DFT results

Compound	Space group	System	Functional	Result
Cd4S2SeTe	P3m1	-3% uniaxial strain along [0001], other dimensions held	PBE0	calculated band gap 1.5 eV
YLaK₂O₄	P2/m, #10	-	SCAN+rVV10	calculated smallest direct gap 3.973 eV
ordered Sc₀.₅Al₀.₂₅Ga₀.₂₅N	Pm, #6	-	DFT-HSE06	calculated smallest direct gap 3.835 eV
Pb₂Sr₃Ba₃SbGe₃	C2, #5	(010) biaxial strain, ε = -1%	DFT-HSE06	density of states within about 0.4 eV of the Fermi level 0.420 states/eV per atom